Calculated properties

RbRh2As2 (space group I4/mmm, #139) | DFT-PBE | magnetic moment: 0.00 μB per atom
SnF3 (space group R-3) | DFT-HSE06 | calculated band gap: 4.44 eV
K2Na3La3O7 (space group P3m1, #156) | DFT-r2SCAN | volume: 17.9 Å³ per atom
KLaIr4Ga4 (space group P4/mmm) | DFT-PBE | volume: 19.7 Å³ per atom